Simulation summary

r2SCAN meta-GGA gives ordered Zn0.2Hg0.8Se in #82 a lowest q = 0 optical phonon frequency ν_opt (minus sign if imaginary) of 22.68 cm⁻¹.